Computed values

## Cu2Sc2O5 (P21/m, no. 11)
r²SCAN+U results
shear modulus: 59 GPa
Young's modulus (Y): 156 GPa

## CoMnCr2Te6 (P-31m)
r²SCAN results
shear modulus: 21 GPa
Young's modulus (Y): 53 GPa

## Cr4CoAlB4 (Pmm2, no. 25)
r²SCAN results
shear modulus: 194 GPa
Young's modulus (Y): 462 GPa

## Nb3Mn3C (I41md, no. 109)
r²SCAN results
shear modulus: 117 GPa
Young's modulus (Y): 279 GPa

## AgHg2InSe4 (I-42m, no. 121)
r²SCAN+rVV10 results
shear modulus: 12 GPa
Young's modulus (Y): 33 GPa

## V4Co2BeB12 (Immm, no. 71)
r²SCAN results
shear modulus: 203 GPa
Young's modulus (Y): 493 GPa

## CoRhSi (Pnma, no. 62)
r²SCAN results
shear modulus: 92 GPa
Young's modulus (Y): 243 GPa

## Ni3Pd3Si2B (P-62m)
r²SCAN results
shear modulus: 66 GPa
Young's modulus (Y): 180 GPa

## Ti3BO (Cmcm, no. 63)
r²SCAN results
shear modulus: 114 GPa
Young's modulus (Y): 287 GPa

## MnGa (Pmma, no. 51)
r²SCAN results
shear modulus: 32 GPa
Young's modulus (Y): 85 GPa

## CaNi4Si4 (I4/m, no. 87)
r²SCAN results
shear modulus: 59 GPa
Young's modulus (Y): 156 GPa

## CsFeSe2 (C2/m, no. 12)
r²SCAN+rVV10 results
shear modulus: 8 GPa
Young's modulus (Y): 21 GPa

## YCo (R-3m, no. 166)
r²SCAN results
shear modulus: 26 GPa
Young's modulus (Y): 68 GPa

## spinel Mn ferrite
r²SCAN+U results
shear modulus: 65 GPa
Young's modulus (Y): 173 GPa

## Tl6Ba6Hf4IrTa7O36 (R-3m, no. 166)
r²SCAN results
shear modulus: 77 GPa
Young's modulus (Y): 200 GPa

## WRe2C2 (P63/mmc)
r²SCAN results
shear modulus: 284 GPa
Young's modulus (Y): 694 GPa

## boron subarsenide (Cmce, no. 64)
r²SCAN+rVV10 results
shear modulus: 147 GPa
Young's modulus (Y): 346 GPa

## LaYRhAl4Si2 (P4/nmm, no. 129)
r²SCAN results
shear modulus: 61 GPa
Young's modulus (Y): 150 GPa

## TaMn4Al4Si6 (I4/mmm)
r²SCAN results
shear modulus: 145 GPa
Young's modulus (Y): 346 GPa

## Cu2OsSbO6 (R-3, no. 148)
r²SCAN+U results
shear modulus: 83 GPa
Young's modulus (Y): 219 GPa

## Li2Pt5Al (Pbam)
r²SCAN results
shear modulus: 75 GPa
Young's modulus (Y): 197 GPa

## Ba3Ca2(BO3)3Cl (C2221, no. 20)
r²SCAN results
shear modulus: 25 GPa
Young's modulus (Y): 68 GPa

## MnMoBO4 (Pnma, no. 62)
r²SCAN+U results
shear modulus: 85 GPa
Young's modulus (Y): 221 GPa

## Ti12Mn12N5 (F-43m, no. 216)
PBEsol results
shear modulus: 124 GPa
Young's modulus (Y): 314 GPa